HfMo2Mn (F-43m) was studied in vdW-DF-C09, where its volume equals 15.2 Å³ per atom.
Within r²SCAN+D4, Yb4Bi2O (I4/mmm, #139) is found to have an average electron effective mass of 0.16 m0.
Mg2Pt9Ni (P4/mmm, #123) was studied in r2SCAN, where its electronic density of states near the Fermi level (within about 0.4 eV) equals 0.934 states/eV per atom, its modulus of rigidity (Hill average) equals 87.22 GPa, its E_VRH equals 231.5 GPa, its c11 equals 303.3 GPa, its c12 equals 184.2 GPa and its c13 equals 181.9 GPa.
Experimentally, NiTiO3 (R-3) has a formation enthalpy of -287.35 kcal/mol (298 K). ilmenite NiTiO3 (R-3) was studied in HSE06 (remark: not the ground state; doubtful: it includes the strain energy of another functional's geometry), where its E_form equals -2.53 eV atom⁻¹.